When Ag1 Pd2 Sr2 [Immm, #71] ([010]–[100] shear strain: +1.5%) is calculated with DFT-HSE06, the calculated band gap is 0.00 eV. We ran optB88-vdW on Al1 B3 Ga3 N7 [R3m, #160] (at a pressure of 8 GPa) and found that its calculated band gap is 2.93 eV.